Simulation summary

Compound, Case, Functional, Remark, Result
low-cristobalite SiO2(101) carrying 4.9 surface-bound Cl per nm², "reaction MoOCl4 → MoOCl4* (with its Mo=O added across a bond of the surface's Si, which opens), 1.63 nm² supercell", r²SCAN+rVV10, -, dTS(Mo–O) of the bond formed in the reaction 2.10 angstrom; dTS(O–Si) of the bond formed in the reaction 1.67 angstrom; dTS(O–Si) of the bond cleaved in the reaction 2.29 angstrom; lower bound on ν_imag of the transition state 127 1/cm
"Ru (0001), bare", "reaction CoCp2 → Co(C5H5)* + C5H5* (CoCp2 = bis(cyclopentadienyl)cobalt) at a full inhibitor layer of bis(dimethylamino)dimethylsilane (bound by SiMe2(NMe2)2 → SiC6H17N2* + ½ H2; 1.9 per nm²), 1.57 nm² supercell", rev-vdW-DF2//r²SCAN+rVV10, "not checked against measurements; the inhibitors move aside, over an unknown barrier", "reaction energy before product desorption, relative to the separated reactants 0.39 eV"
"aminated monoclinic HfO2(001), with 3.8 bridging NH2 and 3.8 bridging OH per nm²", "reaction C4H9S* → C4H8 + S* + H* at a full inhibitor layer of butanethiol (bound by BuSH + NH2* → C4H9S* + NH3; 3.8 per nm²), 1.06 nm² cell", r²SCAN+rVV10, this method missed its lab check on layers' densities and losses; a higher saddle may lie on the way; other bonds change too; the slab has a lower form, ΔE‡ 3.03 eV
amorphous Al2O3 with 7.2 OH per 100 Å² of surface, "Mo(CO)6 adsorbed on a full inhibitor layer of octylphosphonic acid (bound by OctPO3H2 → OctPO3H2*; 4.5 per nm²), 1.11 nm² supercell", transition-state theory on r²SCAN+rVV10, not checked against measurements; one patch of a glass that a learned potential made; the reference layer relaxed to a lower form; the slab has a lower form; with estimated vibrations, "kB T² d ln k_des/dT for molecular desorption at 250 °C 0.41 eV; log10 of the pre-exponential for desorption of the adsorbed molecule without reaction, in s⁻¹, at 250 °C 16.4; log10 of the molecular desorption rate constant in s⁻¹ at 150 °C 11.5; log10 of the molecular desorption rate constant in s⁻¹ at 250 °C 12.5; log10 of the molecular desorption rate constant in s⁻¹ at 350 °C 13.1"
"Cu (111), bare", "reaction [C6H12BO2]* + HfCl4 → Cl* + [C6H12BO2]HfCl3* at a full inhibitor layer of pinacolborane (bound by HBpin → BC6H12O2* + ½ H2; 2.7 per nm²), 1.48 nm² supercell", rev-vdW-DF2//r²SCAN+rVV10, not checked against measurements; the top may be a constrained point on the way into the layer, ΔETS (vs. separated reactants) 1.62 eV
clean TiN(100), "reaction LaCp3 → La(C5H5)2* + C5H5* (LaCp3 = tris(cyclopentadienyl)lanthanum), 1.16 nm² supercell", RPBE//r²SCAN+rVV10, r2SCAN+rVV10 missed its lab check on barriers; crowded by its periodic images; the path was followed in a higher electronic state, "ETS − EIS, with the adsorbed state as initial state (IS) 0.94 eV; ΔETS (vs. separated reactants) 1.84 eV"
"hydroxylated monoclinic ZrO2(-111), with 4.5 bridging OH per nm², carrying the product of O-H* + MoCp2H2 → O-MoH2(C5H5)* + CpH", "H2 adsorbed, 1.33 nm² cell, gas at 10 Pa", transition-state theory on ωB97M-V//r²SCAN+rVV10, not checked against measurements, "lg θeq for molecular adsorption at 250 °C, with no reactions considered -7.6"
"Cu2O(100) with 5.6 bridging OH per nm² (a model of copper's native oxide), carrying the product of Ru(C6H6)(chd) → C12H13Ru* + H* (by C-H scission, and then H2O leaves to the gas, taking the surface's OH with it)", "reaction Ru(chd)(C6H5)* + H2 → RuH(C6H5)(chd·H)*, cell footprint 1.43 nm², gas pressure set to 10 Pa", transition-state theory on optB88-vdW//r²SCAN+rVV10, not checked against measurements; a barrierless path may exist; a lower path may exist; the precursor's own reaction is doubtful; with estimated vibrations, "log10 k_fwd (k_fwd in s⁻¹, adsorbed reactant) at 250 °C -3.0"
amorphous Si3N4 with 4.3 NH2 and 4.3 NH per nm², "reaction Ru(tmm)(CO)3 → Ru(tmm)(CO)2* + CO (Ru(tmm)(CO)3 = tricarbonyl(trimethylenemethane)ruthenium) at a full inhibitor layer of phenol (bound by phenol → C6H5O* + H*; 1.7 per nm²), less one molecule per cell,, 1.16 nm² cell, gas at 10 Pa", transition-state theory on optB88-vdW//r²SCAN+rVV10, not checked against measurements; its edge-sharing tetrahedra may be unusually reactive; one patch of a glass that a learned potential made; the slab has a lower form; with estimated vibrations, "EA (Arrhenius) for volatile product desorption at 250 °C 0.21 eV; lg(k_des/s⁻¹) for gaseous product desorption, T = 250 °C 12.2"
silicon (100)-(2×1) surface in which every dimer carries one NH2 group and one hydrogen atom (NH2 always on the same side of the row), "reaction Si-H* + MoCl5 → Si-Cl* + MoHCl4, cell footprint 1.18 nm², gas pressure set to 10 Pa", transition-state theory on HSE06-D3(BJ)//r²SCAN+rVV10, r2SCAN+rVV10 missed its lab check on sticking probabilities; includes a rearrangement of the surface; its electronic state is in doubt; the adsorbed molecule has a nearly broken bond; with estimated vibrations, "log10 k_fwd (k_fwd in s⁻¹, adsorbed reactant) at 250 °C -9.6"
"disordered RuO2 layer on Ru(0001), with 3.8 OH per nm² (a model of ruthenium's native oxide), carrying the product of O-H* + MoO2Br2 → O-MoO2Br* + HBr", "reaction MoO2Br* + H2 → MoHOBr(OH)*, cell footprint 1.57 nm², gas pressure set to 10 Pa", transition-state theory on rev-vdW-DF2//r²SCAN+rVV10, not checked against measurements; its electronic state is in doubt; one patch of a glass that a learned potential made; with estimated vibrations, "log10 k_fwd (k_fwd in s⁻¹, adsorbed reactant) at 250 °C -1.3"
"Si0.5Ge0.5(100)-(2×1), with one H on each dimer atom versus methylated amorphous SiO2 (a model of SiOCH), with 2.8 Si-CH3 and 1.4 OH per nm²", "initial uptake of tricarbonyl(2,3-dimethylbutadiene)ruthenium with no inhibitor, precursor pressure at the surface 10 Pa", transition-state theory on HSE06-D3(BJ)//r²SCAN+rVV10 (no better than guessing on published processes), "r2SCAN+rVV10 missed its lab check on sticking probabilities; first steps on ideal surfaces, not a film's selectivity; one patch of a glass that a learned potential made; the slab may have a lower form; this approach missed its lab check on selectivity; uptake on H-terminated SiGe may be too low; uptake on SiOCH may be too low", log10[R(H/SiGe)/R(SiOCH)] at T = 150 °C -1.2
amorphous MoO3 with 4.1 OH per nm² (a model of molybdenum's native oxide), "reaction Ru(EtCp)(dmpd) → RuC14H20* (in which its Ru-C bond parts; Ru(EtCp)(dmpd) = (2,4-dimethylpentadienyl)(ethylcyclopentadienyl)ruthenium), 1.46 nm² cell, gas at 10 Pa", transition-state theory on rev-vdW-DF2//r²SCAN+rVV10, "this method missed its lab check on sticking probabilities; a spin crossing wasn't calculated; an approximate top, which may be no true saddle; an electron probably moves on adsorption; its electronic state is in doubt; one patch of a glass that a learned potential made; the adsorbed molecule is an ion; the path was followed in a higher electronic state; with estimated vibrations", "Arrhenius activation energy of the surface reaction starting from the adsorbed state at 250 °C 0.74 eV; log10 k_fwd (k_fwd in s⁻¹, adsorbed reactant) at 250 °C 5.2; log10 of the gross forward rate per site in s⁻¹ at 250 °C, not corrected for the reverse reaction 3.2"
bare C54-TiSi2(001), "reaction Ru(EtCp)(dmpd) → C14H19Ru* + H* (by C-H scission; Ru(EtCp)(dmpd) = (2,4-dimethylpentadienyl)(ethylcyclopentadienyl)ruthenium), 1.57 nm² cell, gas at 10 Pa", transition-state theory on r²SCAN+rVV10, this method missed its lab check on sticking probabilities; a higher saddle may lie on the way; other bonds change too; the adsorbed molecule has a nearly broken bond; the slab has a lower form; with estimated vibrations, "log10 of the site-normalized net reaction rate in s⁻¹ at 150 °C, with competing channels neglected 3.5; log10 of the site-normalized net reaction rate in s⁻¹ at 250 °C, with competing channels neglected 4.1; log10 of the site-normalized net reaction rate in s⁻¹ at 350 °C, with competing channels neglected 4.1; log10 of the site-normalized net reaction rate in s⁻¹ at 450 °C, with competing channels neglected 4.1"
"Mo (110), bare", "reaction [C5H14NSi]* + Mo(MeCp)(CO)2(NO) → MeCp* + [C5H14NSi]Mo(CO)2(NO)* (Mo(MeCp)(CO)2(NO) = dicarbonyl(methylcyclopentadienyl)(nitrosyl)molybdenum) at a full inhibitor layer of (dimethylamino)trimethylsilane (bound by SiMe3(NMe2) → SiC5H14N* + ½ H2; 2.0 per nm²), cell footprint 1.54 nm², gas pressure set to 10 Pa", transition-state theory on r²SCAN+rVV10, "not checked against measurements; from a constrained structure, not a true saddle; with estimated vibrations", "log10 k_fwd (k_fwd in s⁻¹, adsorbed reactant) at 250 °C -10.9"
"W (110), bare", "reaction [C5H4N]* + Ru(tmm)(CO)3 → [C5H4N]Ru(tmm)(CO)2* + CO (Ru(tmm)(CO)3 = tricarbonyl(trimethylenemethane)ruthenium) at a full inhibitor layer of pyridine (bound by pyridine → C5H4N* + ½ H2; 4.7 per nm²), less one molecule per cell,, cell footprint 1.48 nm², gas pressure set to 10 Pa", transition-state theory on rev-vdW-DF2//r²SCAN+rVV10, "not checked against measurements; a structure isn't fully relaxed; an upper limit; from a constrained structure, not a true saddle; the final products' energy is unknown; the true top may be higher; with estimated vibrations", "log10 of the site-normalized net reaction rate in s⁻¹ at 150 °C, with competing channels neglected -9.3; log10 of the site-normalized net reaction rate in s⁻¹ at 250 °C, with competing channels neglected -8.2; log10 of the site-normalized net reaction rate in s⁻¹ at 350 °C, with competing channels neglected -7.4"